Simulation summary

Calculations on La2Pd17 (space group R-3m) with r²SCAN yield a ρ × λ (worst axis) of 16.0 ×10⁻¹⁶ Ω m².
Calculations on tetragonal SrMg30TiO32 (space group P4/mmm) with HSE06 yield a max. abs. magnetic moment per Ti atom (within atomic spheres) of 1.31 μ_B.